Computed values

When the (110) surface of ordered Hf0.5Zr0.5C (P4/mmm, No. 123) (9.4-Å-thick slab) is calculated with PBE, the E_surf is 1.68 J m-2.